DFT results

PBEsol predicts that N_O (5-fold site) in rubidium iron oxide Rb3FeO3 in C2/m, #12 (1 of 12 replaced) has a substitution energy of 3.30 eV.

r²SCAN+D3(BJ)-ATM gives Sn_Mg in intermetallic MgSc2Au4Al in R-3m, #166 (1 of 4 replaced) (remark: doubtful: it includes the strain energy of another functional's geometry) a substitution energy of 0.52 eV.

r²SCAN+SOC gives Mo_Sc (site 2 of 2) in Sc6PTe3Se2 in C2/m, #12 (1 of 18 replaced) (remark: doubtful: it includes the strain energy of another functional's geometry) a substitution energy of 3.67 eV.

HSE06 predicts that Ag substituting for Pt (next to 2 Al, 4 Pt, 4 Sc and 1 Si) in Sc2Pt4AlSi in Amm2 (1 in 24) has a substitution energy of 1.90 eV.

rVV10 predicts that Bi_Mo (site 1 of 3) in WMo3SSe7 in P3m1, #156 (1 of 12 replaced) has a substitution energy of 5.18 eV.

SevenNet-l3i5 (machine-learned potential) gives Sb substituting for Sc (site 1 of 2) in Sc2S3 in Fddd (1 in 16) a substitution energy of 4.57 eV.

r2SCAN gives V substituting for Hf (site 2 of 2) in Hf2ZrTi3N6 in P3m1 (1 in 8) (remark: doubtful) a substitution energy of 1.47 eV.

r2SCAN predicts that Ba_La in intermetallic LaIr in P63/mmc, #194 (1 of 16 replaced) has a substitution energy of 1.76 eV.

r2SCAN predicts that Sn_Sb (site 2 of 5) in In4Ga4As3Sb5 in Pmm2, #25 (1 of 10 replaced) has a substitution energy of 0.66 eV.

PET-OMat-S (machine-learned potential) gives Ru_Ti in L12 TiPd3 in Pm-3m, #221 (1 of 8 replaced) a substitution energy of 3.46 eV.

TM predicts that Ru_Ir in intermetallic BaIr2In9 in P6/mmm, #191 (1 of 4 replaced) (remark: doubtful: it includes the strain energy of another functional's geometry) has a substitution energy of 0.22 eV.

OFR2 gives Pt_Cu in intermetallic Ti3Cu2Al in P4/mmm, #123 (1 of 8 replaced) (remark: doubtful: it includes the strain energy of another functional's geometry) a substitution energy of -1.73 eV.

HSE06 predicts that Li substituting for Ga in Sr2RhGa in R3m (1 in 7) has a substitution energy of 1.12 eV.

PBEsol predicts that Zr substituting for W in WGe2 in I4/mmm (1 in 9) has a substitution energy of -1.38 eV.

PET-OMAD-S (machine-learned potential) gives Ga_Ti in NiAs-type TiSe (1 of 18 replaced) a substitution energy of 2.57 eV.

SG4 predicts that Cl_Te (next to 3 Hg and 1 Mg) in MgHg2STe2 in Cm, #8 (1 of 12 replaced) (remark: doubtful: it includes the strain energy of another functional's geometry) has a substitution energy of -0.47 eV.